First-principles data

C₁₆H₁₆Cl₂O₂Sn [Cc] by r2SCAN+SOC -> valence spin splitting 3 meV, conduction spin splitting 1 meV
LaBO3 [Cmcm] by r2SCAN+SOC -> valence spin splitting 0.00 meV, valence spin splitting coefficient α 0.00 eV Å, conduction spin splitting 0.00 meV, conduction spin splitting coefficient α 0.00 eV Å
C4H4ON2S [P-1] by r2SCAN+SOC -> valence spin splitting 0.00 meV, valence spin splitting coefficient α 0.00 eV Å, conduction spin splitting 0.00 meV, conduction spin splitting coefficient α 0.00 eV Å
ordered Rb₁.₅K₀.₅ZnSn [Pm] by r2SCAN+SOC -> valence spin splitting 0.00 meV, conduction spin splitting 0.00 meV
C₁₈H₁₈OSi [P2₁] by r2SCAN+SOC -> valence spin splitting 0.00 meV, conduction spin splitting 0.00 meV
Ba₂BiAlS₅ [Pnma] by r2SCAN+SOC -> valence spin splitting 0.00 meV, valence spin splitting coefficient α 0.00 eV Å, conduction spin splitting 0.00 meV, conduction spin splitting coefficient α 0.00 eV Å
CaAgRhF₆ [P4₂nm] by r2SCAN+SOC -> valence spin splitting 14 meV, valence spin splitting coefficient α 0.10 eV Å, conduction spin splitting 0.00 meV
PdSe₆Br₂ [P1̄] by r2SCAN+SOC -> valence spin splitting 0.00 meV, valence spin splitting coefficient α 0.00 eV Å, conduction spin splitting 0.00 meV, conduction spin splitting coefficient α 0.00 eV Å
ZnInAsSe [R3m] by r2SCAN+SOC -> valence spin splitting 0.00 meV, conduction spin splitting 0.00 meV, conduction spin splitting coefficient α 0.06 eV Å
Tl₂AuBr₅ [C2/m] by r2SCAN+SOC -> valence spin splitting 0.00 meV, valence spin splitting coefficient α 0.00 eV Å, conduction spin splitting 0.00 meV, conduction spin splitting coefficient α 0.00 eV Å
YTiSbO₆ [P312] by r2SCAN+SOC -> valence spin splitting 2 meV, conduction spin splitting 0.00 meV
FrYCdS3 [Cmcm] by r2SCAN+SOC -> valence spin splitting 0.00 meV, valence spin splitting coefficient α 0.00 eV Å, conduction spin splitting 0.00 meV, conduction spin splitting coefficient α 0.00 eV Å
CePaAsN₂ [I4mm] by r2SCAN+SOC -> valence spin splitting 0.00 meV, valence spin splitting coefficient α 0.20 eV Å, conduction spin splitting 90 meV
C14H11N3S [C2] by r2SCAN+SOC -> valence spin splitting 1 meV, conduction spin splitting 0.00 meV
Li₂SrCrN₃ [Pbca] by r2SCAN+SOC -> valence spin splitting 0.00 meV, valence spin splitting coefficient α 0.00 eV Å, conduction spin splitting 0.00 meV, conduction spin splitting coefficient α 0.00 eV Å
IrCdTlH₆ [P312] by r2SCAN+SOC -> valence spin splitting 240 meV, conduction spin splitting 250 meV
C₁₀H₅BrO₃ [P1̄] by r2SCAN+SOC -> valence spin splitting 0.00 meV, valence spin splitting coefficient α 0.00 eV Å, conduction spin splitting 0.00 meV, conduction spin splitting coefficient α 0.00 eV Å
RbMo₂O₂F₉ [P2/c] by r2SCAN+SOC -> valence spin splitting 0.00 meV, valence spin splitting coefficient α 0.00 eV Å, conduction spin splitting 0.00 meV, conduction spin splitting coefficient α 0.00 eV Å
C₅H₆ClCrNO₃ [Cc] by r2SCAN+SOC -> valence spin splitting 1 meV, conduction spin splitting 1 meV
Rb₃Mg₂CdF₉ [P3̄m1] by r2SCAN+SOC -> valence spin splitting 0.00 meV, valence spin splitting coefficient α 0.00 eV Å, conduction spin splitting 0.00 meV, conduction spin splitting coefficient α 0.00 eV Å
Na₂CaOsO₆ [P2₁/c] by r2SCAN+SOC -> valence spin splitting 0.00 meV, valence spin splitting coefficient α 0.00 eV Å, conduction spin splitting 0.00 meV, conduction spin splitting coefficient α 0.00 eV Å
K2Sr2UO6 [C2/m] by r2SCAN+SOC -> valence spin splitting 0.00 meV, valence spin splitting coefficient α 0.00 eV Å, conduction spin splitting 0.00 meV, conduction spin splitting coefficient α 0.00 eV Å
indium(II) sulfide [R3̄m] by r2SCAN+SOC -> valence spin splitting 0.00 meV, valence spin splitting coefficient α 0.00 eV Å, conduction spin splitting 0.00 meV, conduction spin splitting coefficient α 0.00 eV Å
K₂Hg₃F₈ [C2/m] by r2SCAN+SOC -> valence spin splitting 0.00 meV, valence spin splitting coefficient α 0.00 eV Å, conduction spin splitting 0.00 meV, conduction spin splitting coefficient α 0.00 eV Å
LaAu₃Sc₄O₁₂ [Im3̄] by r2SCAN+SOC -> valence spin splitting 0.00 meV, valence spin splitting coefficient α 0.00 eV Å, conduction split off energy 0.015 eV, conduction spin splitting 0.00 meV, conduction spin splitting coefficient α 0.00 eV Å
rock salt lanthanum mononitride [Fm3̄m] by r2SCAN+SOC -> valence spin splitting 0.00 meV, valence spin splitting coefficient α 0.00 eV Å, conduction spin splitting 0.00 meV, conduction spin splitting coefficient α 0.00 eV Å
Cs5KH6 [C2/m] by r2SCAN+SOC -> valence spin splitting 0.00 meV, valence spin splitting coefficient α 0.00 eV Å, conduction spin splitting 0.00 meV, conduction spin splitting coefficient α 0.00 eV Å
gallogermanate iodide sodalite (Na₄Ga₃Ge₃O₁₂I) by r2SCAN+SOC -> valence spin splitting 0.00 meV, conduction spin splitting 0.00 meV
calcium tetrafluoroborate [C2/m] by r2SCAN+SOC -> valence spin splitting 0.00 meV, valence spin splitting coefficient α 0.00 eV Å, conduction spin splitting 0.00 meV, conduction spin splitting coefficient α 0.00 eV Å
NaAg₂SbCl₈ [P1̄] by r2SCAN+SOC -> valence spin splitting 0.00 meV, valence spin splitting coefficient α 0.00 eV Å, conduction spin splitting 0.00 meV, conduction spin splitting coefficient α 0.00 eV Å
RbUO₂(AsO₄) [C2/c] by r2SCAN+SOC -> valence spin splitting 0.00 meV, valence spin splitting coefficient α 0.00 eV Å, conduction spin splitting 0.00 meV, conduction spin splitting coefficient α 0.00 eV Å
BaGa₂SiO₆ [C2/c] by r2SCAN+SOC -> valence spin splitting 0.00 meV, valence spin splitting coefficient α 0.00 eV Å, conduction spin splitting 0.00 meV, conduction spin splitting coefficient α 0.00 eV Å